Calculated properties

| compound | symmetry | case | theory | remark | ab-plane electron-phonon resistivity at 300 K [micro-ohm cm] | ρph(300 K) along c [micro-ohm cm] | dimensionless electron–phonon coupling λel-ph | electronic mean free path ℓ at 300 K [nm] | measured |
|---|---|---|---|---|---|---|---|---|---|
| MoRu3 | I4/mmm, tetragonal | - | GGA-PBEsol | - | 13.78 | 11.66 | 0.641 | 5.556 | - |
| Mg2LaSi2 | P4/mmm | - | r2SCAN meta-GGA | - | 17.32 | 35.65 | 0.270 | 11.67 | - |
| zinc (Zn) | R-3m, rhombohedral | - | GGA-PBEsol | - | 7.072 | 9.254 | 0.708 | 9.977 | Zn (P63/mmc): resistivity = 6 μΩ cm (along c, heading says room temperature, text says near 0 C), electron–phonon coupling constant = 0.38 (by McMillan's formula, from measured Tc with mu* = 0.13); Zn (hexagonal, P63/mmc): resistivity = 5.9 μΩ cm (single crystal, in the basal plane, 298 K) |
| CaLu2AlO | P4/mmm | on the lattice of CaY2AlO | GGA-PBEsol | - | 34.85 | 39.02 | 0.435 | 6.133 | - |
| SrPdNiZn | R3m | - | GGA-PBEsol | doubtful | 12.23 | 38.95 | 0.271 | 8.984 | - |
| Ir2MgSn2 | P-3m1, trigonal | - | r2SCAN meta-GGA | - | 12.54 | 19.27 | 0.318 | 10.13 | - |
| Pd3B | P6322 | - | r2SCAN meta-GGA | - | 12.21 | 9.400 | 0.280 | 11.32 | Pd3B (Pnma): resistivity = 10 μΩ cm (293 K) |
| Mo | Im-3m | -3% uniaxial strain along [001] | GGA-PBEsol | - | 5.415 | 5.219 | 0.438 | 12.26 | Mo (bcc, Im-3m): electron–phonon coupling constant = 0.41 (by McMillan's formula, Coulomb pseudopotential taken as 0.13); unstrained Mo (Im-3m): resistivity = 5.3 μΩ cm (295 K); unstrained Mo (bcc, Im-3m): resistivity = 5.2 μΩ cm (273 K) |
| GeNi2PY | I4mm, tetragonal | in the unit cell of YRu2GeP | GGA-PBEsol | - | 30.13 | 14.66 | 0.420 | 6.084 | - |
| AlCuGa2La | I-4m2, tetragonal | in the unit cell of LaAgGa2Al | r2SCAN meta-GGA | - | 21.57 | 37.72 | 0.375 | 9.094 | - |
| Au2BaSc | P4/mmm, tetragonal | - | r2SCAN meta-GGA | - | 41.34 | 47.75 | 0.667 | 3.188 | - |
| PtAg | P-3m1 | on the lattice of AuAg | GGA-PBEsol | - | 11.65 | 15.07 | 0.399 | 8.906 | - |
| CaIn2Pt4Y | P-6m2, hexagonal | - | r2SCAN meta-GGA | - | 14.67 | 22.94 | 0.286 | 10.37 | - |
| La2PtCuGe2 | P-6m2 | - | r2SCAN meta-GGA | - | 43.80 | 891.5 | 0.637 | 5.158 | - |
| BaAg2Al | R-3m | - | r2SCAN meta-GGA | - | 13.62 | 149.6 | 0.454 | 7.886 | - |
| Al5CuTi4 | P-6m2, hexagonal | - | r2SCAN meta-GGA | - | 31.73 | 191.7 | 0.775 | 3.337 | - |
| Sc2SeTe | P-6m2, hexagonal | +1.5% uniaxial strain parallel to [0001] | GGA-PBEsol | - | 50.03 | 39.77 | 0.334 | 4.557 | - |
| AuAg4In | P3m1 | - | r2SCAN meta-GGA | - | 6.130 | 6.508 | 0.300 | 18.02 | - |
| Ti2Ru | I4/mmm | - | GGA-PBEsol | - | 14.70 | 40.23 | 0.399 | 5.395 | - |
| AuGeSrZn2 | I4mm, tetragonal | - | r2SCAN meta-GGA | - | 17.83 | 10.19 | 0.366 | 11.32 | - |
| As2NbSi2Ti | P4mm, tetragonal | - | r2SCAN meta-GGA | - | 20.11 | 77.21 | 0.371 | 8.226 | - |
| Mg5Sc3 | I4/mmm, tetragonal | - | r2SCAN meta-GGA | - | 33.40 | 23.66 | 0.286 | 6.447 | - |
| NiCu5 | P-6m2 | - | r2SCAN meta-GGA | - | 2.633 | 3.861 | 0.135 | 27.93 | - |
| CaY3 | P-6m2 | - | GGA-PBEsol | doubtful | 146.8 | 158.2 | 0.584 | 1.552 | - |
| molybdenum mononitride (MoN) | P63/mmc, hexagonal | - | GGA-PBEsol | - | 11.20 | 43.79 | 0.635 | 5.403 | - |
| Al5CuMo2 | P4/mmm, tetragonal | - | r2SCAN meta-GGA | doubtful | 31.86 | 16.53 | 0.103 | 30.71 | - |
| AlCu3 | P4/mmm, tetragonal | - | GGA-PBEsol | - | 4.039 | 3.902 | 0.268 | 18.60 | - |
| Al2GaPd2 | P-3m1, trigonal | - | r2SCAN meta-GGA | - | 6.576 | 11.05 | 0.232 | 20.37 | - |
| BaCd2AgSi | I4mm | - | r2SCAN meta-GGA | - | 23.55 | 16.37 | 0.350 | 9.317 | - |
| ZnAg | R-3m | on the lattice of AuAg | GGA-PBEsol | - | 8.606 | 7.258 | 0.562 | 11.54 | unstrained ZnAg (phase not stated): resistivity = 6.2 μΩ cm (298 K) |
| Ir2Nb3Zr3 | R32, rhombohedral | in the unit cell of Ti3Nb3Ir2 | GGA-PBEsol | - | 25.76 | 24.82 | 0.446 | 4.724 | - |
| Al3Zn2 | R-3m, rhombohedral | - | r2SCAN meta-GGA | - | 4.948 | 4.611 | 0.489 | 14.93 | - |